DFT results

crystal	case	theory	remark	10 eV total electron ionisation (EI) cross-section [Å²]	12 eV total electron ionisation (EI) cross-section [Å²]	15 eV total electron ionisation (EI) cross-section [Å²]	20 eV total electron ionisation (EI) cross-section [Å²]	30 eV total electron ionisation (EI) cross-section [Å²]	50 eV total electron ionisation (EI) cross-section [Å²]
gaseous Rh(CO)3(NO)	name: tricarbonyl(nitrosyl)rhodium	binary-encounter-Bethe (BEB) theory on Hartree-Fock orbitals with an ωB97M-V threshold	not checked against measurements; its ionization threshold is unsure; Hartree-Fock's electronic state may differ from DFT's	0.319	0.911	2.00	3.97	8.54	13.1
gaseous IrMeCl	name: chloro(methyl)iridium	binary-encounter-Bethe (BEB) theory on Hartree-Fock orbitals with an ωB97M-V threshold	not checked against measurements; its ionization threshold is unsure; Hartree-Fock's electronic state may differ from DFT's; a ground state's spin is unsure	0.0904	0.584	2.03	4.82	8.52	11.5
gaseous BH2	name: boron dihydride	binary-encounter-Bethe (BEB) theory on Hartree-Fock orbitals with an ωB97M-V threshold	not checked against measurements	0.120	0.344	0.682	1.39	2.40	3.03
gaseous SiCl3(NHMe)	name: trichloro(methylamino)silane	binary-encounter-Bethe (BEB) theory on Hartree-Fock orbitals with an ωB97M-V threshold	not checked against measurements	0.0214	0.268	1.56	5.26	10.7	15.3
gaseous MgCl(OMe)	name: chloro(methoxo)magnesium	binary-encounter-Bethe (BEB) theory on Hartree-Fock orbitals with an ωB97M-V threshold	not checked against measurements	0.00701	0.413	1.78	4.20	7.43	9.98
gaseous FeI2(CO)	name: carbonyldiiodoiron	binary-encounter-Bethe (BEB) theory on Hartree-Fock orbitals with an ωB97M-V threshold	not checked against measurements; its ionization threshold is unsure; Hartree-Fock's electronic state may differ from DFT's	0.177	1.88	4.82	8.39	12.7	15.5
gaseous GeCl2(OMe)	name: dichloro(methoxo)germanium	binary-encounter-Bethe (BEB) theory on Hartree-Fock orbitals with an ωB97M-V threshold	not checked against measurements	0.0730	0.259	1.36	4.24	8.48	12.1
gaseous P(SiH3)2	name: bis(silyl)phosphorus	binary-encounter-Bethe (BEB) theory on Hartree-Fock orbitals with an ωB97M-V threshold	not checked against measurements	0.245	0.980	2.78	6.01	10.2	12.6
gaseous MoOBr2	name: dibromooxomolybdenum	binary-encounter-Bethe (BEB) theory on Hartree-Fock orbitals with an ωB97M-V threshold	not checked against measurements; Hartree-Fock's electronic state may differ from DFT's	0.0456	0.276	2.01	5.14	9.09	12.1
gaseous MoS3	name: molybdenum trisulfide	binary-encounter-Bethe (BEB) theory on Hartree-Fock orbitals with an ωB97M-V threshold	not checked against measurements; Hartree-Fock's electronic state may differ from DFT's	0.249	1.37	3.95	7.87	12.3	15.3
gaseous GeBrI3	name: bromotriiodogermane	binary-encounter-Bethe (BEB) theory on Hartree-Fock orbitals with an ωB97M-V threshold	not checked against measurements	0.0749	1.60	5.67	11.5	17.9	21.6
gaseous WF2(OH)	name: difluoro(hydroxo)tungsten	binary-encounter-Bethe (BEB) theory on Hartree-Fock orbitals with an ωB97M-V threshold	not checked against measurements; Hartree-Fock's electronic state may differ from DFT's; a ground state's spin is unsure	0.195	0.521	1.03	2.27	4.73	7.05
gaseous TaHF3	name: trifluorohydridotantalum	binary-encounter-Bethe (BEB) theory on Hartree-Fock orbitals with an ωB97M-V threshold	not checked against measurements; Hartree-Fock's electronic state may differ from DFT's	0.105	0.252	0.585	1.44	3.62	5.73
gaseous RuOI	name: iodooxoruthenium	binary-encounter-Bethe (BEB) theory on Hartree-Fock orbitals with an ωB97M-V threshold	not checked against measurements; its ionization threshold is unsure; Hartree-Fock's electronic state may differ from DFT's; a ground state's spin is unsure	0.197	1.20	2.88	5.41	8.54	10.7
gaseous MoCl5(NMe3)	name: pentachloro(trimethylamine)molybdenum	binary-encounter-Bethe (BEB) theory on Hartree-Fock orbitals with an ωB97M-V threshold	not checked against measurements; its ionization threshold is unsure; Hartree-Fock's electronic state may differ from DFT's	0.305	0.923	3.57	10.3	19.8	27.8
gaseous CFClI	name: chlorofluoroiodomethyl radical	binary-encounter-Bethe (BEB) theory on Hartree-Fock orbitals with an ωB97M-V threshold	not checked against measurements	0.150	0.652	1.93	4.16	7.24	9.69